First-principles data

Q: What does AM05 give for a ruthenium-for-niobium substitution in hexagonal LiNbO₂ (P6₃/mmc) (sublattice concentration 1/8)?
A: The theoretical widest gap in the density of states around E_F is 0.597 eV and the theoretical E_gap (HOMO-LUMO) is 0.000 eV.

Task: estimate the r2SCAN+D3(BJ) result for orthorhombic La₄Ti₂Zn₂Bi₃AsO₄ (Fmm2) (remark: doubtful: it includes the strain energy of another functional's geometry).
Answer: enthalpy of mixing ΔH_mix from the P4̄m2 end members La₂TiZnAs₂O₂ and La₂TiZnBi₂O₂ 8.428 meV/atom

Task: estimate the r²SCAN result for hexagonal Mg₂Ga (0001) (P6₃/mmc) (film 14.4 angstroms in thickness).
Answer: WF 3.9 eV

Task: estimate the rVV10 result for orthorhombic NaSnBr₃ (Cmc2₁).
Answer: cell volume per atom 32 Å³ per atom

Task: estimate the PBEsol+D3 result for tetragonal K₃CdH₅ (I4/mcm).
Answer: theoretical VBM–CBM gap 3.4 eV

Q: What does SevenNet-l3i5 (machine-learned potential) give for cubic ScIrCoSn (F4̄3m) (remark: without LO-TO splitting)?
A: The maximum zone-center phonon frequency (no LO-TO splitting) is 193 cm-1.

Q: What does MACE-MPA-0 (machine-learned potential) give for orthorhombic YCo₂In (001) (Pmma) (film 14.1 angstroms in thickness)?
A: The specific surface energy is 0.7 J/m2.

Q: What does HSE06 give for hexagonal Y₃MnAl₃Ge₂ (101̄0) (P6̄2m) (film 11.9 angstroms in thickness) (remark: not the ground state)?
A: The theoretical VBM–CBM gap is 0.0 eV.

Q: What does MS-B86bl give for Mg2La3In (P4/mmm)?
A: The density of states within about 0.2 eV of the Fermi energy is 1.169 states/eV per atom.

Q: What does PET-OMat-S (machine-learned potential) give for an iron-for-rhodium substitution in tetragonal ScRhCu₂ (P4/mmm) (sublattice concentration 1/8)?
A: The substitution energy E_sub is 1.8 eV.

Q: What does r²SCAN give for a silver-for-copper substitution in tetragonal Mg₂CuInS₄ (I4̄2m) (sublattice concentration 1/4)?
A: The theoretical widest gap in the density of states around E_F is 1.555 eV and the theoretical E_gap (HOMO-LUMO) is 1.555 eV.

Task: estimate the HSE06 result for a boron-for-nitrogen substitution (site 2 of 2) in hexagonal Ti₄AuN₃ (P6₃/mmc) (16.7% B doping).
Answer: density of states within about 0.4 eV of the Fermi energy 0.340 states/eV per atom

Q: What does HSE06 give for cubic Pd₇Ag (Fm3̄m)?
A: The density of states within about 0.4 eV of the Fermi energy is 0.935 states/eV per atom.

Q: What does HSE06 give for a neutral bromine vacancy defect (site 6 of 6) in triclinic CsAg₃Br₆ (P1) (periodic cell with 30 atoms) (remark: doubtful: a missing or small moment may come from starting with too little spin, or none)?
A: The theoretical E_gap (HOMO-LUMO) is 0.000 eV.

Q: What does PBEsol give for ScAl3Te6 (R3)?
A: The bulk elastic modulus is 41 GPa.

Task: estimate the PBEsol result for La2PdGa10 (I4/mmm).
Answer: theoretical VBM–CBM gap 0.0 eV

Q: What does MACE-MPA-0 (machine-learned potential) give for rhombohedral FeNi₆ (101̄1) (R3̄) (film 12.3 angstroms in thickness)?
A: The specific surface energy is 2.7 J/m2.

Q: What does PBEsol give for a neutral O vacancy (site 3 of 4) in SiP2O7 (P21/c) (40-atom cell, from the pure elements)?
A: The ΔE_f is 4.5 eV.

Q: What does PBEsol give for the (010) surface of MnCoGe (Pnma) (3.7 Å film)?
A: The net magnetization is 1.5 μ_B/atom.

Task: estimate the r²SCAN result for a neutral Ir-on-B antisite in Ir3B2 (Fdd2) (30-atom cell).
Answer: average outward relaxation of the first-neighbor shell around the defect 0.227 angstrom and maximum displacement of a host atom from its unrelaxed position 0.484 angstrom

Task: estimate the PBEsol result for a neutral lanthanum vacancy defect (3-fold site) in rhombohedral La₃P₂ (R3̄m) (35-atom supercell, P-rich conditions).
Answer: ΔE_f 0.8 eV

Q: What does PET-MAD-S 1.6 (machine-learned potential) give for a neutral selenium vacancy defect (site 5 of 5) in triclinic ordered CdS₀.₁Se₀.₅Te₀.₄ (P1) (pure-element reservoirs, 40-atom supercell)?
A: The ΔE_f is 2.8 eV.

Q: What does SevenNet-0 (machine-learned potential) give for tetragonal CaY₄Rh₅ (P4/mmm)?
A: The bulk elastic modulus is 87 GPa.

Task: estimate the HSE12s result for a copper-for-nickel substitution in rhombohedral Ca₄Ni (R3̄m) (sublattice concentration 1/7).
Answer: density of states within about 0.4 eV of the Fermi energy 0.636 states/eV per atom

Q: What does r²SCAN give for monoclinic AcHO₂ (100) (P2₁) (film 8.5 angstroms in thickness)?
A: The valence band maximum below the vacuum level is 4.6 eV.

Q: What does SevenNet-l3i5 (machine-learned potential) give for tetragonal ordered Pd₅AuSb₀.₅As₀.₅ (I4/mmm)?
A: The Hill-averaged shear modulus G_H is 33.32 GPa, the Young's modulus (Voigt–Reuss–Hill average) is 92.40 GPa, the maximum zone-centre phonon frequency ω_max of the modelled cell is 219.7 cm-1, the enthalpy of mixing ΔH_mix from the P4/mmm end members Pd₅AuAs and Pd₅AuSb is 5.660 meV/atom, the Voigt-Reuss-Hill Poisson ratio ν_VRH is 0.387 and the longitudinal sound velocity v_l (polycrystalline) is 3.967 km/s.

Q: What does rev-vdW-DF2 give for the (100) surface of Pd3Au3Cu2 (Immm) (9.8 Å film) (remark: doubtful: it includes the strain energy of another functional's geometry)?
A: The specific surface energy is 1.7 J/m2.

Task: estimate the SOGGA result for orthorhombic Ti₃Mo (110) (Imma) (film 9.0 angstroms in thickness).
Answer: density of states within about 0.2 eV of the Fermi energy 1.498 states/eV per atom

Task: estimate the HSE06 result for a neutral C vacancy (site 2 of 3) in Hf5TiC6 (P-3m1) (36-atom cell).
Answer: density of states within about 0.4 eV of the Fermi energy 0.110 states/eV per atom

Task: estimate the mBEEF result for the neutral hydrogen interstitial in rhombohedral Hf₂S₃ (R3̄) (periodic cell with 30 atoms).
Answer: density of states within about 0.4 eV of the Fermi energy 0.337 states/eV per atom

Task: estimate the HSE06 result for the (10-10) surface of Mg2RhAl3 (P63/mmc) (9.1 Å film) (remark: doubtful: it includes the strain energy of another functional's geometry).
Answer: specific surface energy 1.0 J/m2

Task: estimate the PBEsol result for tetragonal Sc₄FeRh₃ (100) (I4/mmm) (film 8.9 angstroms in thickness).
Answer: WF 4.1 eV